We ran optB88-vdW on the (101) surface of AgZrMg (space group P4/nmm) (film 12.6 angstroms in thickness) (remark: doubtful: it includes the strain energy of another functional's geometry) and found that its E_surf is 1.5 J/m2.
When neutral bismuth on the arsenic site (Bi_{As}) in BiCa2As (space group P4/mmm) (calculated in a cell of 32 atoms) is calculated with HSE06, the density of states within about 0.4 eV of the Fermi energy is 0.298 states/eV per atom.
We ran MACE-MPA-0 (machine-learned potential) on V2CoSe4 (space group C2/m) and found that its V/N is 17 Å³ per atom.
When P substituting for C in Ti2VCN2 (space group I4mm) (1 in 5) is calculated with MGGAC, the density of states within about 0.4 eV of the Fermi energy is 0.496 states/eV per atom.
When the (100) surface of Tc2P3 (space group C2/m) (20.4 Å film) is calculated with r2SCAN, the work function Φ is 5.2 eV.
When Al3Cu4Ag (space group P3m1) is calculated with HSE06, the density of states within about 0.4 eV of the Fermi energy is 0.239 states/eV per atom.
We ran r2SCAN+SOC on ZnAgYLa (space group P4mm) and found that its density of states within about 0.4 eV of the Fermi energy is 0.857 states/eV per atom.
When the (010) surface of CuHf2Ge (space group P2_1/m) (film 3.7 angstroms in thickness) is calculated with r2SCAN+D3(BJ)-ATM, the calculated bandgap is 0.0 eV.
When Ti4AlN2O (space group Amm2) is calculated with r2SCAN+rVV10, the density of states within about 0.4 eV of the Fermi energy is 0.456 states/eV per atom.
When a neutral Nb vacancy in NbPdCu4 (space group F-43m) (24-atom cell, from the pure elements) is calculated with PBEsol, the formation energy is 2.1 eV.
When a neutral Se vacancy (site 4 of 4) in Ta2NbMoSe8 (space group Imm2) (24-atom cell) is calculated with r2SCAN, the density of states within about 0.4 eV of the Fermi energy is 0.441 states/eV per atom.
When the (100) surface of ordered ZnS0.6Se0.4 (space group Imm2) (film 5.8 angstroms in thickness) is calculated with PBEsol, the E_surf is 0.5 J/m2.
We ran HSE12s on the (001) surface of TaTiO4 (space group P2_1/c) (film 10.1 angstroms in thickness) and found that its maximum site-projected spin moment is 0.746 Bohr magnetons.
When substitutional aluminum on the gallium site (Al_{Ga}) in GaRu4Ti5 (space group P4/mmm) (sublattice concentration 1/4) is calculated with HSE06, the density of states within about 0.4 eV of the Fermi energy is 0.347 states/eV per atom.
When a neutral Cu-on-Ti antisite in TiPtAuCu (space group I-4m2) (32-atom cell, from the pure elements) is calculated with r2SCAN+SOC (remark: doubtful: it includes the strain energy of another functional's geometry), the formation energy is 1.3 eV.
When Ge3As2P (space group C2/m) is calculated with rev-vdW-DF2, the formation energy is 0.0 eV atom⁻¹.